* HCOOH adsorbed on bare monoclinic HfO2(-111), coverage 0.76 per nm², intact: r2SCAN+rVV10 (remark: at best metastable, as a reacted form is lower in r2SCAN+rVV10) adsorbate binding energy Eb (more negative = stronger binding) -1.74 eV
* hydroxylated α-cristobalite SiO2(101) (single silanols, 4.9 OH/nm²), C atom (in C8H21HfN2O2; bonded to 2 H, O and C; one of 2 alike) of the adsorbed product of the step O-Hf(NEtMe)3* + glycol → O-Hf(NEtMe)2(OCH2CH2OH)* + HNEtMe (earlier: Hf(NEtMe)4 binds at O-H and loses NEtMe as HNEtMe), surface concentration Γ = 0.61 nm⁻²: PBEsol ΔSCF on r2SCAN+rVV10 geometries (remark: its lab check passed, but had no case like this; the product may have lower forms) C 1s binding energy (referenced to the vacuum level of the adsorbate-free surface, calibrated to one measured line) 292.34 eV